Calculated properties

We ran r²SCAN+rVV10 on the YPdSb (100) surface [F-43m] and found that its E_vac − EF is 3.56 eV. We ran DFT-r2SCAN on the (111) surface of orthorhombic PtSi [Pnma] and found that its E_vac − EF is 5.14 eV. As measured, PtSi (Pnma) has a work function of 5.4 eV (300 K).